{"formula": "SrLiP (11-20)", "sg": "P-6m2, #187", "case": "film thickness 10.6 Å", "xc": "r2SCAN meta-GGA", "ionisation energy [eV]": 3.16}
{"formula": "FePt3", "sg": "P4/mmm", "case": "Na substituting for Fe, 1 in 8", "xc": "PBEsol+DMFT", "largest long-lived d-shell local moment in the paramagnetic state [μ_B]": 2.928, "largest instantaneous d-shell magnetic moment [μ_B]": 3.061}
{"formula": "AgKCO₃", "sg": "Pcca, #54", "case": "neutral interstitial O, pure-element reservoirs, 24-atom supercell", "xc": "MACE-MPA-0 (machine-learned potential)", "E_f [eV]": 1.10}
{"formula": "Te (111)", "sg": "Pm-3m, #221", "case": "film thickness 9.1 Å", "xc": "HSE06 hybrid DFT", "electron work function [eV]": 4.61, "experiment": "Te (hexagonal, P3121): work function = 4.95 eV"}